Simulation summary

Crystal & Symmetry & Functional & DOS at the Fermi level [per eV per atom] \\
\hline
Sc2ZrSn & P4/mmm & r2SCAN meta-GGA & 0.85 \\
Ba2GaSi & P21/m, #11 & r2SCAN meta-GGA & 0.51 \\
ScRuIn3 & Pm-3m, #221 & r2SCAN meta-GGA & 0.29 \\
YScCu2 & P4/mmm, #123 & r2SCAN meta-GGA & 0.57 \\